Within B1WC, LiSr₂AsO (P4/mmm) is found to have a computed bandgap of 0.67 eV.
Measurements on SiP (Cmc21) find a formation enthalpy of -62 kJ/mol (298 K, relative to white phosphorus). SiP (R-3m) was studied in RPA@r²SCAN, where its formation energy equals -0.18 eV per atom.
Within HSE, CuGaGe₂O₆ (R3) (on the lattice of CuGaSn2O6) (remark: doubtful) is found to have a computed Eg^dir of 0.290 eV.
Within SG4, NaAg₃Br₃I (P4/mmm) is found to have a formation energy of -0.58 eV per atom.
Ti₂PtPd (Cmmm) was studied in PBEsol+DMFT, where its largest screened d-shell local moment in the paramagnetic phase equals 0.294 Bohr magnetons, its instantaneous d-shell moment (maximum over sites) equals 1.651 Bohr magnetons and its effective mass enhancement equals 1.282.
Within HSEsol, NiPtAs₂ (P3̄m1) is found to have an average volume per atom of 15.2 Å^3/atom.
Within MACE-MPA-0 (machine-learned potential), Cd₃HgSb₄As₂P₂ (Cm) is found to have a G_VRH of 6.32 GPa, a Young's modulus (Voigt–Reuss–Hill average) of 17.17 GPa, a largest normal-mode wavenumber at the simulation cell's Brillouin-zone center of 226.6 cm^-1, an energy of mixing ΔE_mix (reference states: Cd₃HgSb₄As₄ and Cd₃HgSb₄P₄, both in space group R3m) of -0.480 meV atom⁻¹, a νH of 0.360 and a longitudinal sound speed in the polycrystalline material of 2.123 km/s.
Within r²SCAN, CuGaW2O6 (R3) (-0.8% biaxial strain in the (0001) plane) is found to have a lowest q = 0 optical phonon frequency ν_opt (minus sign if imaginary) of -213.5 cm^-1.
Within GGA-PBEsol, kesterite BeCu₂SnSe₄ is found to have a G_VRH of 29.98 GPa, a Young's modulus (Voigt–Reuss–Hill average) of 78.69 GPa, an elastic constant C11 of 95.95 GPa, an elastic constant C12 of 57.59 GPa, an elastic constant C13 of 56.82 GPa and an elastic constant C33 of 94.67 GPa.
Within HSE, LiCuSc₂Te₄ (I4̄2m) is found to have a lowest q = 0 optical phonon frequency ν_opt (minus sign if imaginary) of 44.53 cm^-1.
Ta3MnRh4 (I4/mmm) was studied in HSE (remark: without LO-TO splitting), where its highest Γ-point phonon frequency equals 241 cm^-1.
Within r²SCAN, alpha-WC is found to have a density of states within about 0.2 eV of the Fermi energy of 0.132 states/eV per atom.